At the GFN1-xTB (tight binding) level, GaAl2P3 in Imm2 (remark: without LO-TO splitting) shows a top zone-centre optical mode of 386 cm-1.